formula & case & theory & remark & result \\
\hline
amorphous SiO2 surface bearing 4.1 OH groups per nm² & WF6 adsorbed on a full inhibitor layer of acetic acid (bound by AcOH + OH* → C2H3O2* + H2O; 3.4 per nm²), A = 1.45 nm² per cell & transition-state theory on r2SCAN+rVV10 & not checked against measurements; one patch of a glass that a learned potential made; the slab has a lower form; with estimated vibrations & log10(k_des/s⁻¹) for molecular desorption at 250 °C 12.5 \\
bare TiN(100) & tricarbonyl(1,3-cyclohexadiene)ruthenium adsorbed on a full inhibitor layer of acetylacetone (enol) (bound by Hacac → C5H7O2* + ½ H2; 3.4 per nm²), 1.78 nm² cell & transition-state theory on r2SCAN+rVV10 & not checked against measurements; its electronic state is in doubt; with estimated vibrations & log10(k_des/s⁻¹) for molecular desorption at 150 °C 12.8 \\
amorphous Al2O3 with 7.2 OH per nm² & tetrakis(dimethylamido)molybdenum adsorbed on a full inhibitor layer of acetylacetone (enol) (bound by Hacac + OH* → C5H7O2* + H2O; 3.6 per nm²), 1.11 nm² cell & transition-state theory on HSE06-D3(BJ)//r2SCAN+rVV10 & not checked against measurements; one patch of a glass that a learned potential made; the slab has a lower form; with estimated vibrations & log10(k_des/s⁻¹) for molecular desorption at 150 °C 11.7 \\
amorphous Si3N4 with 4.3 NH2 and 4.3 NH per nm² & MoCl5 adsorbed on a full inhibitor layer of octylphosphonic acid (bound by OctPO3H2 + NH2* → PC8H18O3* + NH3; 4.3 per nm²), 1.16 nm² cell & transition-state theory on optB88-vdW//r2SCAN+rVV10 & not checked against measurements; one patch of a glass that a learned potential made; the slab has a lower form; with estimated vibrations & log10(k_des/s⁻¹) for molecular desorption at 250 °C 11.0; log10(k_des/s⁻¹) for molecular desorption at 400 °C 12.2; log10(k_des/s⁻¹) for molecular desorption at 550 °C 13.0 \\
amorphous HfO2 surface bearing 6.7 OH groups per nm² & (cyclopentadienyl)tris(dimethylamido)hafnium adsorbed on a full inhibitor layer of acetylacetone (enol) (bound by Hacac + OH* → C5H7O2* + H2O; 3.3 per nm²), less one molecule per cell,, A = 1.19 nm² per cell & transition-state theory on optB88-vdW//r2SCAN+rVV10 & not checked against measurements; one patch of a glass that a learned potential made; with estimated vibrations & log10(k_des/s⁻¹) for molecular desorption at 150 °C 8.8; log10(k_des/s⁻¹) for molecular desorption at 250 °C 10.8; log10(k_des/s⁻¹) for molecular desorption at 350 °C 12.1 \\
bare Ru(0001) & (2,4-dimethylpentadienyl)(ethylcyclopentadienyl)ruthenium adsorbed on a full inhibitor layer of (dimethylamino)trimethylsilane (bound by SiMe3(NMe2) → SiC5H14N* + ½ H2; 1.9 per nm²), 1.57 nm² cell & transition-state theory on r2SCAN+rVV10 & not checked against measurements; with estimated vibrations & log10(k_des/s⁻¹) for molecular desorption at 150 °C 11.9 \\